Simulation summary

Fe2Co7Ni3 (space group Cm) / r2SCAN / density of states N(E) averaged over approximately EF ± 0.4 eV 0.830 states/eV per atom / spin polarization P close to the Fermi level -67.26 % / largest single-site spin moment (m_max) 2.959 Bohr magnetons
BaPd3Ni2 (space group P6/mmm, No. 191) / r2SCAN (remark: without LO-TO splitting) / top zone-centre optical mode 253 1/cm
vacancy-ordered double perovskite Rb2SeBr6 (space group Fm-3m, No. 225), uniaxial strain ∥ [111]: -2.4% / r2SCAN / computed bandgap energy 1.90 eV
Pt3ZnPbSb (space group P21/m, No. 11) / PBEsol / V/N 19.3 Å3/atom
lead(II) carbonate (space group Pmmn, No. 59) / r2SCAN+rVV10 / median ħω of optical transitions 7.583 eV
Co3PtAl4 (space group Pmmm, No. 47), cell parameters taken from Ru3PtAl4 / r2SCAN / magnetic moment 0.26 μB per atom
In4CuO7 (space group C2/m, No. 12), P = 4 GPa / r2SCAN+SOC / density of states N(E) averaged over approximately EF ± 0.4 eV 0.076 states/eV per atom
HfFeNiSi2 (space group I-4m2, No. 119) / PBEsol (remark: without LO-TO splitting) / top zone-centre optical mode 531 1/cm